Compound  Case  Method  Remark  Energy of the crystal that it was cut from relative to the bulk monoclinic (P21/c) phase [meV per cation]
a free-standing (110) film of 6 cation layers cut from tetragonal (P42/nmc) HfO2  indexed on a 3.6 × 3.6 × 5.2 Å cell, with 2 NH3 taken up on each face per 26 Å² cell  LDA on r²SCAN+rVV10 geometries  not checked against measurements  114.6
isolated slab with 6 metal-atom layers built from bulk P42/nmc Hf0.5Zr0.5O2 in the (001) orientation  orientation given in the axes of a 3.6 × 3.6 × 5.2 Å cell, Hf planes alternating with Zr planes, 4 H2O per surface, in-plane cell area 26 Å²  r²SCAN on r²SCAN+rVV10 geometries  not checked against measurements  113.7
nonpolar o-phase (Pbcn) ZrO2 (100) film with 6 layers of metal ions and vacuum on both sides  hkl relative to a 5.0 Å × 5.6 Å × 5.2 Å cell, unpassivated  LDA on r²SCAN+rVV10 geometries  not checked against measurements  198.1